DFT results

wurtzite ZnO(0001) thin-film capacitor with its top and bottom Ni(111) electrodes shorted together, tFE = 8 cation layers, Ni (FCC) strained to match the FE, single domain, abrupt metal/FE interfaces | PBEsol on r²SCAN+rVV10 geometries (remark: the same calculation in r2SCAN+rVV10 missed its lab check; a band edge is near the Fermi level in r2SCAN+rVV10, so carriers may spill into the film; includes any change in the interface's bonding) | switching-induced shift of the electron injection barrier (P away from minus toward the electrode): -0.66 eV
CH3CH(CH3)NH2* on Al-terminated NiAl(100) | r²SCAN+rVV10//rev-vdW-DF2 (remark: the same calculation in rev-vdW-DF2 missed its lab check) | binding energy to the surface (negative if bound): -1.62 eV | E_form (ref. CH4(g), NH3(g), H2(g)): 0.72 eV
non-crystalline In-Ga oxide of metal composition In:Ga = 1:2, O atom (bonded to 3 In; 3.11 Å from the defect) at an O vacancy holding one H (charge -1; as H on metal; the missing O was bonded to 1 In and 2 Ga; nearest metals Ga at 1.8 Å, In at 2.1 Å, Ga at 2.4 Å, In at 3.0 Å and Ga at 3.6 Å) | DFT (r2SCAN) (remark: not checked against measurements; a learned potential made the glass; it may ionize in a larger cell; metals trap two of the electrons, and in HSE06 such forms are almost never as stable as charge +1; without the cell's charged background, about 0.2 eV higher per unit of positive charge; with the core hole its sign may differ) | O 1s XPS binding energy shift (initial-state approximation) referenced to the mean of all O sites in the defect-free film: -0.63 eV | initial-state O 1s core-level binding energy shift relative to the same atom in the defect-free structure: -0.10 eV
sapphire (Al2O3), Y_Al-Y_Al, charge +1, spin 1/2, about C1 symmetry, nucleus: O with 3 Al at 1.88 to 2.01 Å and 1 Y at 2.51 Å, with the most spin | hybrid DFT (HSE06) | oxygen-17 hyperfine interaction tensor eigenvalue closest to zero: 48.2 MHz | principal component of A(¹⁷O) with the second-largest magnitude: 48.3 MHz | largest-magnitude principal value of the ¹⁷O hyperfine tensor: -241 MHz | core spin-polarisation contribution to A_iso(¹⁷O): 81.5 MHz
non-crystalline In-Ga oxide of metal composition In:Ga = 3:1, In atom (bonded to 6 O at 2.12 to 2.29 Å), defect-free, melt-quenched sample 6 | LAK on r²SCAN geometries (remark: such values missed their lab check, which had only other elements; a learned potential made the glass) | ¹¹⁵In nuclear quadrupole coupling constant (C_Q): -164 MHz
α-quartz SiO2 [P3221], Hf on Si's site next to S on O's site, charge +1, spin 1/2, about C1 symmetry | PBEsol on HSE06 geometries | combined contribution of all hafnium atoms to the net spin magnetisation: -0.01 electrons | combined contribution of all oxygen atoms to the net spin magnetisation: 0.19 electrons | combined contribution of all sulfur atoms to the net spin magnetisation: 0.81 electrons | combined contribution of all silicon atoms to the net spin magnetisation: 0.01 electrons
an O vacancy near the interface of nitrided SiO2 on Si(001), 4.0 Å into the amorphous SiO2 from interface 1, at a site bonded to 2 Si | hybrid DFT (HSE06) (remark: one site in one model; shallow levels aren't counted) | charge state of lowest formation energy over the whole Si band gap: 0.00 e
amorphous Ga-Zn oxide (Ga:Zn = 2:1), Zn atom (bonded to 5 O; to 4 O without the defect; 2.46 Å from the defect) at an O vacancy (charge +2; the missing O was bonded to 2 Ga and 1 Zn; nearest metals Ga at 2.0 Å, Ga at 2.3 Å, Zn at 2.5 Å, Ga at 3.1 Å and Ga at 3.4 Å) | LAK on r²SCAN geometries (remark: such values missed their lab check; a learned potential made the glass; includes a lasting rearrangement of the glass) | ⁶⁷Zn quadrupole coupling constant (C_Q): -25.4 MHz